r2SCAN gives SnAu2Lu2 (P42/mnm) an electric field gradient Vzz at Au of 11.2 ×10²¹ V/m², a (Vxx − Vyy)/Vzz at the Au site of 0.56, a size of the Au NMR quadrupolar coupling CQ of 148 MHz and a highest-frequency Au NQR line of 77.8 MHz.

HSE06 predicts that a F-on-Te substitution in Ge4Te3Se (R3m) has an acceptor level (0/1−) above Ev of 0.00 eV and an acceptor level (0/1−) below Ec of 0.48 eV.

r2SCAN+SOC gives positive charge carriers (holes) in TlH5P2O8 (C2/c) (remark: The holes are so heavy that they may hop rather than move in bands, which the calculation assumes) a maximum PF/τ at 600 K of 8.1 ×10¹⁰ W/(m K² s) and a maximum PF/τ at 900 K of 8.6 ×10¹⁰ W/(m K² s).

r2SCAN gives Al3IrMg3Si2 (P-62m) an electric field gradient Vzz at Ir of 7.76 ×10²¹ V/m² and a (Vxx − Vyy)/Vzz at the Ir site of 0.00.

HSE06+SOC gives positive charge carriers (holes) in HgAg4Ge2S7 (Cc) a maximum PF/τ at 900 K of 11 ×10¹⁰ W/(m K² s).

r2SCAN gives RbFeIO6 (P312) an effective density of states in the valence band at room temperature of 3.6e+20 per cm³, a valence-band separation Ev1 − Ev2 within the VBM spin channel of 1.67 eV and an E_VBM − E_VBM(opposite spin) of 1.06 eV.

r2SCAN+SOC gives Co3Y2Ge (P63/mmc) an orbital moment μL of Y for spins parallel to the a axis of -0.016 μB.

r2SCAN gives Sr3WO6 (R-3) a polaron effective mass m*p (electron) of 3.7 m0.

r2SCAN gives GaPt3B (R32) an electric field gradient Vzz at B of -0.15 ×10²¹ V/m², a size of the B NMR quadrupolar coupling CQ of 0.149 MHz and a highest-frequency B NQR line of 0.075 MHz.

r2SCAN gives the 197Au Mössbauer spectrum of SnInAu (P-1) a QS(Au) of -0.69 mm/s, an electric field gradient Vzz at Au of -6.18 ×10²¹ V/m² and a (Vxx − Vyy)/Vzz at the Au site of 0.56.

r2SCAN with HSE06 band edges gives a Pb-on-Bi substitution in Rb2Bi2Se3O9F2 (Cm) (Wyckoff position 2a at (0.71, 0, 0.18), chemical potentials most favourable to the defect) a formation energy (charge +1, Fermi level at VBM) of -0.35 eV and a formation energy (charge 0, Fermi level at VBM) of 0.58 eV.

r2SCAN predicts that Ag2CaGe2 (I4/mmm) has a position of the lowest plasmon resonance of 11.99 eV and a width of the energy range where the principal components of Re ε differ in sign of 0.00 eV.